{"formula": "amorphous WO3 with an OH density of 4.1 nm⁻², as a model of native W oxide", "case": "acetic acid adsorbed, 1.46 nm² cell, gas at 10 Pa", "xc": "transition-state theory on HSE06-D3(BJ)//r2SCAN+rVV10", "remark": "not checked against measurements; one patch of a glass that a learned potential made", "log10 of the equilibrium site occupancy (fraction of sites) by the intact molecule at 250 °C, neglecting reactions": -4.7}
{"formula": "reaction 2 MoOCl4(g) + 7 SiH2I2(g) → MoSi2(s) + MoO2Cl2(g) + 3/2 SiCl4(g) + 7/2 SiI4(g) + 7 H2(g)", "xc": "RPBE//rev-vdW-DF2", "remark": "this method missed its lab check, putting depositions too far uphill", "ZPE-uncorrected reaction energy (electronic energies only) [eV]": -4.45, "reaction Gibbs energy at 200 °C with all gaseous species at partial pressures of 1 bar [eV]": -5.96, "reaction Gibbs energy at 300 °C with all gaseous species at partial pressures of 1 bar [eV]": -6.23, "reaction Gibbs energy at 400 °C with all gaseous species at partial pressures of 1 bar [eV]": -6.51}
{"formula": "gaseous BH(NH3)", "case": "name: amminehydridoboron", "xc": "CCSD(T)//ωB97X-D3(BJ)", "remark": "not checked against measurements; a ground state's spin is unsure; spin-contaminated; the ion is at best metastable; a dipole-bound anion wouldn't show in this basis", "adiabatic electron affinity EA_ad (anion fragments into a weakly bound complex) [eV]": -0.13}
{"formula": "alpha-Co", "case": "vacancy-assisted diffusion of substitutional Zn on Co sites, path: the lowest for long-range travel within one plane", "xc": "RPBE", "remark": "a rival form or path lies close; this method missed its lab check", "ΔP_min, lowest principal value of the transition-state elastic dipole tensor less the orientational average of the ground-state one (P > 0 for expansion) [eV]": -1.2, "intermediate principal value of the saddle-point elastic dipole tensor relative to the orientation-averaged ground state (positive = expansive) [eV]": -0.5, "largest eigenvalue of ΔPij = Pij(saddle) − ⟨Pij(ground state)⟩ averaged over orientations (positive for lattice expansion) [eV]": 8.0}
{"formula": "gas-phase dissociative electron attachment e⁻ + nacnac → CH3NC(CH3)CHC(CH3)N + CH3⁻", "case": "parent molecule: the neutral radical of the N,N'-dimethyl-2,4-pentanediiminato ligand", "xc": "B2GP-PLYP-D3(BJ)//ωB97X-D3(BJ)", "remark": "not checked against measurements; spin-contaminated", "thermochemical onset at 0 K [eV]": 2.99}
{"formula": "five-coordinate site of α-AlF3(01-12)", "case": "reaction Al(C2H5)* + 2 F* → Al vacancy + AlF2(C2H5)(g) at a top Al atom (originally bonded to 5 F), 1.92 nm² cell", "xc": "rev-vdW-DF2//r2SCAN+rVV10", "remark": "not checked against measurements; a state may be metastable", "E_des of the etch product [eV]": 3.99}
{"formula": "adsorbed CH2C(CH2)NH on Al-terminated θ-CuAl2(001)", "xc": "r2SCAN+rVV10//rev-vdW-DF2", "remark": "the same calculation in rev-vdW-DF2 missed its lab check; the surface itself rearranges", "formation energy relative to CH4(g), NH3(g) and H2(g) [eV]": 1.79}
{"formula": "bare, unpassivated (001) surface of the C54 polymorph of TiSi2", "case": "surface Ti atom (bonded to 6 Si, and to F and N of the adsorbate; 0.1 Å above the adsorbate-free surface's top heavy atom) beside reacted NF3 (split into N (on Si and Ti), F (on Si) and 2 × F (on Ti)), coverage 0.64 per nm²", "xc": "r2SCAN ΔSCF on r2SCAN+rVV10 geometries", "remark": "its lab check passed, but had no case like this; the thin slab distorts; the surface is metastable, as it has a lower form; its calibration, in a metal, may not carry over; other products may be lower", "Fermi-referenced Ti 2p3/2 XPS binding energy calibrated to a single measured peak [eV]": 454.65}
{"formula": "AlMe3 adsorbed on α-cristobalite SiO2(101) with 4.9 F per nm²", "case": "coverage 0.61 per nm², intact", "xc": "ωB97M-V//r2SCAN+rVV10", "remark": "not checked against measurements", "adsorption energy relative to ½ Al2Me6 [eV]": -0.04}
{"formula": "an isolated pair of neutral Ge and Os atoms", "case": "lowest electronic state found, classical scattering by the repulsive part of the potential, by centre-of-mass energy", "xc": "scalar-relativistic ωB97M-V", "remark": "not checked against measurements", "transport cross-section σtr at E = 100 eV [Å²]": 4.61, "transport cross-section σtr at E = 300 eV [Å²]": 2.97, "transport cross-section σtr at E = 1000 eV [Å²]": 1.69, "transport cross-section σtr at E = 3000 eV [Å²]": 0.952}
{"formula": "isolated neutral Cu–Sn atom pair", "case": "lowest electronic state found", "xc": "scalar-relativistic r2SCAN", "excitation energy from the lowest to the next electron configuration found at 0.3 Å [eV]": 0.46, "excitation energy from the lowest to the next electron configuration found at 0.8 Å [eV]": 0.05, "excitation energy from the lowest to the next electron configuration found at 0.9 Å [eV]": 0.45, "excitation energy from the lowest to the next electron configuration found at 1 Å [eV]": 0.35, "excitation energy from the lowest to the next electron configuration found at 1.1 Å [eV]": 0.65, "excitation energy from the lowest to the next electron configuration found at 1.4 Å [eV]": 0.63}
{"formula": "substitutional Mg at the Co site 0.9 Å below the Co/Si-terminated CoSi(100) surface", "case": "Mg relaxes off the site", "xc": "BEEF-vdW on rescaled rev-vdW-DF2 geometries", "remark": "the same calculation in rev-vdW-DF2 missed its lab check on pure metals", "energy of the impurity at this site relative to the same kind of site 4.3 Å deep (negative means more stable here) [eV]": -1.52}